Calculated properties

At the r2SCAN level, a neutral Se vacancy (site 4 of 6) in TiHfTaSe6 (P3m1) (36-atom cell, from the pure elements) (remark: doubtful: it includes the strain energy of another functional's geometry) shows an E_f of 2.38 eV.
At the PBEsol level, a neutral F interstitial defect in LaSc2BiO6 (Pmm2) (30-atom cell, from the pure elements) shows an E_f of -1.59 eV.
At the PBEsol level, a neutral In vacancy in MgInAl (P4/nmm) (54-atom cell, from the pure elements) shows an E_f of 0.48 eV.
At the r2SCAN level, a neutral Si vacancy (next to 2 Ge and 2 Si) in SiGe (P21/m) (48-atom cell, Ge-rich) shows an E_f of 2.87 eV.
According to MS1, a neutral Zr vacancy (site 2 of 2) in MgZrTiO5 (Cm) (48-atom cell, from the pure elements) (remark: doubtful: it includes the strain energy of another functional's geometry) has an E_f of 15.64 eV.
According to LDA, a neutral P-on-Al antisite (site 2 of 3) in In3Al3PAs5 (R3) (24-atom cell, from the pure elements) (remark: doubtful: it includes the strain energy of another functional's geometry) has an E_f of 2.47 eV.
At the PET-OMat-S+D3(BJ) (machine-learned potential) level, a neutral In vacancy in Sc2InN3 (Pmmm) (24-atom cell, from the pure elements) shows an E_f of 4.72 eV.
According to MS1, a neutral Sn vacancy (site 3 of 4) in Sn4SiGe5 (Cm) (30-atom cell, from the pure elements) (remark: doubtful: it includes the strain energy of another functional's geometry) has an E_f of 1.64 eV.
At the HSE06 level, a neutral native Ir interstitial in La7Ir3 (P6_3mc) (40-atom cell, Ir-rich) (remark: doubtful: it includes the strain energy of another functional's geometry) shows an E_f of -0.59 eV.
At the rMS-RPBEl level, a neutral Ru vacancy (5-fold site) in LaRu2Sb2 (P4/nmm) (30-atom cell, from the pure elements) (remark: doubtful: it includes the strain energy of another functional's geometry) shows an E_f of 0.22 eV.
At the r2SCAN level, a neutral Li interstitial defect in NaIrS2 (P-3m1) (36-atom cell, from the pure elements) shows an E_f of 0.85 eV.
According to OFR2, a neutral Sr-on-Ba antisite defect in Ba3SrAu4 (Im-3m) (32-atom cell, from the pure elements) (remark: doubtful: it includes the strain energy of another functional's geometry) has an E_f of 0.13 eV.
According to r2SCAN+D3(BJ)-ATM, a neutral O vacancy (site 2 of 4) in ZnTiNb2O8 (P2) (24-atom cell, from the pure elements) has an E_f of 5.73 eV.
At the r2SCAN level, a neutral Se vacancy (site 1 of 4) in CdZnSSe (P3m1) (48-atom cell, from the pure elements) shows an E_f of 2.31 eV.
At the SevenNet-0 (machine-learned potential) level, a neutral Ir vacancy in KIrS2 (R-3m) (28-atom cell, from the pure elements) shows an E_f of 1.07 eV.
At the optB88-vdW level, a neutral Ir vacancy in Ti2Ir2In (P4/mbm) (40-atom cell, from the pure elements) (remark: doubtful: it includes the strain energy of another functional's geometry) shows an E_f of 2.22 eV.
According to PBEsol, a neutral Zn vacancy (site 1 of 5) in HgZn5S6 (P3m1) (36-atom cell, from the pure elements) has an E_f of 4.03 eV.
At the SevenNet-0 (machine-learned potential) level, a neutral P-on-Sb antisite defect (site 1 of 2) in Al5P2Sb3 (Imm2) (30-atom cell, from the pure elements) shows an E_f of -0.75 eV.
At the HSE06 level, a neutral Ge-on-Ti antisite defect (14-fold site) in Ti6IrGe2 (P-62m) (27-atom cell, from the pure elements) (remark: doubtful: it includes the strain energy of another functional's geometry) shows an E_f of 0.47 eV.
According to r2SCAN, a neutral Te vacancy (site 1 of 7) in Hg2Zn5Te7 (R3m) (42-atom cell, from the pure elements) has an E_f of 1.95 eV.
According to PBEsol, a neutral Ga vacancy (site 4 of 6) in InGa6As3Sb4 (Imm2) (28-atom cell, from the pure elements) has an E_f of 3.05 eV.
According to r2SCAN+D3(BJ)-ATM, a neutral K vacancy (6-fold site) in K4CdBr6 (R-3c) (44-atom cell, from the pure elements) (remark: doubtful: it includes the strain energy of another functional's geometry) has an E_f of 5.13 eV.
According to PET-OMAD-S (machine-learned potential), a neutral Ir vacancy (site 2 of 3) in Mo2Ir5Pt (Amm2) (32-atom cell, from the pure elements) has an E_f of 2.33 eV.
According to HSE06, a neutral native Pt interstitial in Pt3Ag3Te8 (R-3m) (28-atom cell, from the pure elements) (remark: doubtful: it includes the strain energy of another functional's geometry) has an E_f of -0.42 eV.